Computed values

We ran r²SCAN on Al substituting for In in Mg6In2N (P4/mmm) (1 in 8) and found that its cell parameter a is 4.402 angstrom, its length of lattice vector c is 8.780 angstrom, its avg. dopant–NN distance (12 neighbors) is 3.081 angstrom and its relative change in mean atomic volume is -0.671 %.

We ran r²SCAN on MgHf<sub>4</sub>InC<sub>2</sub> (#187) and found that its cell parameter a is 3.294 angstrom and its length of lattice vector c is 15.25 angstrom.

When a Nb-for-Si substitution (site 3 of 5) in SiC (#156) (1 out of 35) is calculated with r²SCAN, the cell parameter a is 3.091 angstrom, the length of lattice vector c is 12.64 angstrom, the avg. dopant–NN distance (4 neighbors) is 2.059 angstrom and the relative change in mean atomic volume is 1.205 %.

When Ag<sub>2</sub>HgSiSe<sub>2</sub>Te<sub>2</sub> (#5) is calculated with r²SCAN, the cell parameter a is 13.55 angstrom, the b-axis lattice constant is 6.107 angstrom and the length of lattice vector c is 6.073 angstrom.